Computed values

| Crystal | Symmetry | Method | Remark | Formation energy per atom [eV atom⁻¹] |
|---|---|---|---|---|
| Rb2LiPF6 | Fm-3m, #225 | DFT (r2SCAN) | - | -2.62 |
| TiSn3SSe7 | P3m1, #156 | rev-vdW-DF2 | doubtful: it includes the strain energy of another functional's geometry | -0.55 |
| TaMn2B | Cmcm | MACE-MPA-0 (machine-learned potential) | - | -0.48 |
| La2RhNiB2N2 | P-4m2, #115 | TM | - | -1.09 |
| LaAgGa2Al | I-4m2, #119 | DFT (r2SCAN) | - | -0.58 |
| Au5Cu4Bi | P3m1 | DFT (PBEsol) | - | 0.06 |
| SnPTe3 | R-3 | HSE06+D3(BJ) | doubtful: it includes the strain energy of another functional's geometry | 0.12 |
| Co3Zn2 | P4/mmm | MACE-MPA-0 (machine-learned potential) | - | 0.02 |